Simulation summary

Crystal	Symmetry	System	Functional	Remark	Surface energy γ [J/m^2]
TiV₅	#12	(1 1 0) surface plane, t_film = 10.9 Å	r²SCAN+rVV10	doubtful: it includes the strain energy of another functional's geometry	2.8
BeGeTe₄Tl₂	#121	(0 0 1) surface plane, t_film = 9.8 Å	PET-OMat-S (machine-learned potential)	-	0.4